Calculated properties

We ran r²SCAN on LaCo2Ga2B (P4/mmm) and found that its intraband plasma frequency is 3.34 eV, its rms band velocity at the Fermi level is 4.09 ×10⁵ m/s, its ρ·λ is 19.8 ×10⁻¹⁶ Ω m², its ωp,min is 2.57 eV, its plasma frequency along the direction where it is highest is 3.67 eV and its best-axis ρλ is 16.9 ×10⁻¹⁶ Ω m². We ran r²SCAN on RuMoSi (No. 62) and found that its intraband plasma frequency is 2.28 eV, its rms band velocity at the Fermi level is 2.39 ×10⁵ m/s, its ρ·λ is 24.6 ×10⁻¹⁶ Ω m², its ωp,min is 2.07 eV, its plasma frequency along the direction where it is highest is 2.49 eV and its best-axis ρλ is 21.7 ×10⁻¹⁶ Ω m². When Sc3FePd2 (P4/mmm) is calculated with r²SCAN, the intraband plasma frequency is 5.35 eV, the rms band velocity at the Fermi level is 5.07 ×10⁵ m/s, the ρ·λ is 10.0 ×10⁻¹⁶ Ω m², the ωp,min is 4.61 eV, the plasma frequency along the direction where it is highest is 5.69 eV and the best-axis ρλ is 8.39 ×10⁻¹⁶ Ω m². We ran r²SCAN on ZrPd6Pt5 (Immm) and found that its intraband plasma frequency is 3.49 eV, its rms band velocity at the Fermi level is 2.55 ×10⁵ m/s, its ρ·λ is 12.5 ×10⁻¹⁶ Ω m², its ωp,min is 3.06 eV, its plasma frequency along the direction where it is highest is 4.02 eV and its best-axis ρλ is 9.78 ×10⁻¹⁶ Ω m². When Rh₂AgTe₄ (No. 227) is calculated with r²SCAN+rVV10, the intraband plasma frequency is 2.69 eV, the rms band velocity at the Fermi level is 4.20 ×10⁵ m/s and the ρ·λ is 29.3 ×10⁻¹⁶ Ω m². When Co7Ga3 (C2/m) is calculated with r²SCAN, the intraband plasma frequency is 5.40 eV, the rms band velocity at the Fermi level is 5.21 ×10⁵ m/s, the ρ·λ is 11.9 ×10⁻¹⁶ Ω m², the ωp,min is 4.98 eV, the plasma frequency along the direction where it is highest is 5.77 eV and the best-axis ρλ is 9.17 ×10⁻¹⁶ Ω m². We ran r²SCAN on Zn₃Cu₈Ca (No. 156) and found that its intraband plasma frequency is 4.85 eV, its rms band velocity at the Fermi level is 6.16 ×10⁵ m/s, its ρ·λ is 14.0 ×10⁻¹⁶ Ω m², its ωp,min is 4.82 eV, its plasma frequency along the direction where it is highest is 4.87 eV and its best-axis ρλ is 13.8 ×10⁻¹⁶ Ω m². When AlGaTa (No. 63) is calculated with r²SCAN, the intraband plasma frequency is 4.60 eV, the rms band velocity at the Fermi level is 6.78 ×10⁵ m/s, the ρ·λ is 16.5 ×10⁻¹⁶ Ω m², the ωp,min is 3.75 eV, the plasma frequency along the direction where it is highest is 5.76 eV and the best-axis ρλ is 10.6 ×10⁻¹⁶ Ω m². We ran r²SCAN on CaZnGa (C2/m) and found that its intraband plasma frequency is 4.29 eV, its rms band velocity at the Fermi level is 6.19 ×10⁵ m/s, its ρ·λ is 17.9 ×10⁻¹⁶ Ω m², its ωp,min is 3.55 eV, its plasma frequency along the direction where it is highest is 4.75 eV and its best-axis ρλ is 15.1 ×10⁻¹⁶ Ω m². When SnAgPd₂ (No. 225) is calculated with r²SCAN, the intraband plasma frequency is 7.63 eV, the rms band velocity at the Fermi level is 10.2 ×10⁵ m/s and the ρ·λ is 8.59 ×10⁻¹⁶ Ω m². We ran r²SCAN on NbBa₂OS₃ (No. 71) and found that its intraband plasma frequency is 1.64 eV, its rms band velocity at the Fermi level is 3.49 ×10⁵ m/s, its ρ·λ is 71.8 ×10⁻¹⁶ Ω m², its ωp,min is 0.21 eV, its plasma frequency along the direction where it is highest is 2.14 eV and its best-axis ρλ is 37.5 ×10⁻¹⁶ Ω m². We ran r²SCAN on LaRuGe (P4/nmm) and found that its intraband plasma frequency is 3.20 eV, its rms band velocity at the Fermi level is 3.23 ×10⁵ m/s, its ρ·λ is 16.4 ×10⁻¹⁶ Ω m², its ωp,min is 3.03 eV, its plasma frequency along the direction where it is highest is 3.50 eV and its best-axis ρλ is 13.5 ×10⁻¹⁶ Ω m². We ran r²SCAN on GaZnPdMg₂ (No. 11) and found that its intraband plasma frequency is 5.29 eV, its rms band velocity at the Fermi level is 8.35 ×10⁵ m/s, its ρ·λ is 15.6 ×10⁻¹⁶ Ω m², its ωp,min is 4.24 eV, its plasma frequency along the direction where it is highest is 6.51 eV and its best-axis ρλ is 10.6 ×10⁻¹⁶ Ω m². When YAgZn2 (Fm-3m) is calculated with r²SCAN, the intraband plasma frequency is 4.89 eV, the rms band velocity at the Fermi level is 6.95 ×10⁵ m/s and the ρ·λ is 14.9 ×10⁻¹⁶ Ω m². When In₅CuPd₆ (No. 71) is calculated with r²SCAN, the intraband plasma frequency is 6.80 eV, the rms band velocity at the Fermi level is 9.28 ×10⁵ m/s, the ρ·λ is 10.2 ×10⁻¹⁶ Ω m², the ωp,min is 6.48 eV, the plasma frequency along the direction where it is highest is 7.11 eV and the best-axis ρλ is 9.51 ×10⁻¹⁶ Ω m². When PrAgAl2 (R-3m) is calculated with r²SCAN, the intraband plasma frequency is 3.23 eV, the rms band velocity at the Fermi level is 3.82 ×10⁵ m/s, the ρ·λ is 19.4 ×10⁻¹⁶ Ω m², the ωp,min is 2.42 eV, the plasma frequency along the direction where it is highest is 3.57 eV and the best-axis ρλ is 16.3 ×10⁻¹⁶ Ω m². We ran r²SCAN on HfZrRu2 (P4/mmm) and found that its intraband plasma frequency is 4.50 eV, its rms band velocity at the Fermi level is 8.10 ×10⁵ m/s, its ρ·λ is 20.0 ×10⁻¹⁶ Ω m², its ωp,min is 4.47 eV, its plasma frequency along the direction where it is highest is 4.57 eV and its best-axis ρλ is 19.6 ×10⁻¹⁶ Ω m². We ran r²SCAN on OsZrGe (No. 189) and found that its intraband plasma frequency is 4.04 eV, its rms band velocity at the Fermi level is 4.76 ×10⁵ m/s, its ρ·λ is 15.9 ×10⁻¹⁶ Ω m², its ωp,min is 2.32 eV, its plasma frequency along the direction where it is highest is 6.19 eV and its best-axis ρλ is 7.57 ×10⁻¹⁶ Ω m². When Mg3GaSn2 (Cmmm) is calculated with r²SCAN, the intraband plasma frequency is 7.12 eV, the rms band velocity at the Fermi level is 11.0 ×10⁵ m/s, the ρ·λ is 11.1 ×10⁻¹⁶ Ω m², the ωp,min is 6.69 eV, the plasma frequency along the direction where it is highest is 7.63 eV and the best-axis ρλ is 9.55 ×10⁻¹⁶ Ω m². We ran r²SCAN on AlAu₂Ca₂ (No. 15) and found that its intraband plasma frequency is 4.29 eV, its rms band velocity at the Fermi level is 5.52 ×10⁵ m/s, its ρ·λ is 16.0 ×10⁻¹⁶ Ω m², its ωp,min is 3.37 eV, its plasma frequency along the direction where it is highest is 5.44 eV and its best-axis ρλ is 10.2 ×10⁻¹⁶ Ω m². When Sc₅SiSe₄ (No. 87) is calculated with r²SCAN, the intraband plasma frequency is 4.00 eV, the rms band velocity at the Fermi level is 5.04 ×10⁵ m/s, the ρ·λ is 16.4 ×10⁻¹⁶ Ω m², the ωp,min is 3.62 eV, the plasma frequency along the direction where it is highest is 4.67 eV and the best-axis ρλ is 13.2 ×10⁻¹⁶ Ω m². We ran r²SCAN on TiIr5Al4 (P4/mmm) and found that its intraband plasma frequency is 4.64 eV, its rms band velocity at the Fermi level is 7.29 ×10⁵ m/s, its ρ·λ is 19.1 ×10⁻¹⁶ Ω m², its ωp,min is 4.33 eV, its plasma frequency along the direction where it is highest is 4.79 eV and its best-axis ρλ is 18.4 ×10⁻¹⁶ Ω m². When YMg2Au3 (P-3m1) is calculated with r²SCAN, the intraband plasma frequency is 4.85 eV, the rms band velocity at the Fermi level is 6.39 ×10⁵ m/s, the ρ·λ is 14.6 ×10⁻¹⁶ Ω m², the ωp,min is 3.94 eV, the plasma frequency along the direction where it is highest is 5.25 eV and the best-axis ρλ is 12.6 ×10⁻¹⁶ Ω m². We ran r²SCAN on Au₁₀Ag₂Ca (No. 69) and found that its intraband plasma frequency is 5.17 eV, its rms band velocity at the Fermi level is 9.24 ×10⁵ m/s, its ρ·λ is 18.0 ×10⁻¹⁶ Ω m², its ωp,min is 4.82 eV, its plasma frequency along the direction where it is highest is 5.50 eV and its best-axis ρλ is 16.7 ×10⁻¹⁶ Ω m². When Ca2Zn3Ge (Fmmm) is calculated with r²SCAN, the intraband plasma frequency is 3.25 eV, the rms band velocity at the Fermi level is 4.46 ×10⁵ m/s, the ρ·λ is 22.7 ×10⁻¹⁶ Ω m², the ωp,min is 2.94 eV, the plasma frequency along the direction where it is highest is 3.44 eV and the best-axis ρλ is 19.0 ×10⁻¹⁶ Ω m². We ran r²SCAN on FeB-type NiY and found that its intraband plasma frequency is 3.54 eV, its rms band velocity at the Fermi level is 3.73 ×10⁵ m/s, its ρ·λ is 15.6 ×10⁻¹⁶ Ω m², its ωp,min is 2.72 eV, its plasma frequency along the direction where it is highest is 3.95 eV and its best-axis ρλ is 12.4 ×10⁻¹⁶ Ω m². We ran r²SCAN on Au₆Cu₆Y (No. 71) and found that its intraband plasma frequency is 5.16 eV, its rms band velocity at the Fermi level is 7.27 ×10⁵ m/s, its ρ·λ is 14.3 ×10⁻¹⁶ Ω m², its ωp,min is 4.54 eV, its plasma frequency along the direction where it is highest is 5.44 eV and its best-axis ρλ is 13.0 ×10⁻¹⁶ Ω m². We ran r²SCAN on AlPd₂La₂ (No. 127) and found that its intraband plasma frequency is 3.44 eV, its rms band velocity at the Fermi level is 4.14 ×10⁵ m/s, its ρ·λ is 18.3 ×10⁻¹⁶ Ω m², its ωp,min is 3.26 eV, its plasma frequency along the direction where it is highest is 3.76 eV and its best-axis ρλ is 16.3 ×10⁻¹⁶ Ω m². When Sn₈NiY₄ (No. 25) is calculated with r²SCAN, the intraband plasma frequency is 3.72 eV, the rms band velocity at the Fermi level is 6.81 ×10⁵ m/s, the ρ·λ is 25.5 ×10⁻¹⁶ Ω m², the ωp,min is 1.99 eV, the plasma frequency along the direction where it is highest is 4.65 eV and the best-axis ρλ is 16.6 ×10⁻¹⁶ Ω m². We ran r²SCAN on Ga₂NiLa₆ (No. 189) and found that its intraband plasma frequency is 2.53 eV, its rms band velocity at the Fermi level is 2.83 ×10⁵ m/s, its ρ·λ is 23.0 ×10⁻¹⁶ Ω m², its ωp,min is 1.96 eV, its plasma frequency along the direction where it is highest is 3.39 eV and its best-axis ρλ is 13.2 ×10⁻¹⁶ Ω m². When IrMn₈Nb₃ (No. 156) is calculated with r²SCAN, the intraband plasma frequency is 0.85 eV, the rms band velocity at the Fermi level is 0.75 ×10⁵ m/s, the ρ·λ is 56.5 ×10⁻¹⁶ Ω m², the ωp,min is 0.80 eV, the plasma frequency along the direction where it is highest is 0.94 eV and the best-axis ρλ is 48.7 ×10⁻¹⁶ Ω m². We ran r²SCAN on Sc3Ni2Al7 (R-3m) and found that its intraband plasma frequency is 4.10 eV, its rms band velocity at the Fermi level is 4.76 ×10⁵ m/s, its ρ·λ is 14.6 ×10⁻¹⁶ Ω m², its ωp,min is 2.94 eV, its plasma frequency along the direction where it is highest is 4.57 eV and its best-axis ρλ is 11.8 ×10⁻¹⁶ Ω m².